* GaTa3 (No. 223): r2SCAN mean atomic volume 17.2 Å^3/atom
* Sr6SiGeO2 (Imm2), at 2 GPa: PBEsol mean atomic volume 24.2 Å^3/atom
* Sn2AsS (No. 166), uniaxially strained by -1.2% along [11-20]: r2SCAN mean atomic volume 23.8 Å^3/atom
* Ni2CoRuSi8 (No. 123): BLYP mean atomic volume 14.7 Å^3/atom
* ZrHfBa2O6 (No. 225): PET-OMat-S (machine-learned potential) mean atomic volume 15.0 Å^3/atom
* CuHg2GaTe3S (Cm), +1.2% biaxial strain in the (001) plane: PBEsol mean atomic volume 28.2 Å^3/atom
* Sn3ZnO4 (Amm2): r2SCAN+D3(BJ) mean atomic volume 17.2 Å^3/atom
* La2MgSiO6 (No. 148): LAK mean atomic volume 11.3 Å^3/atom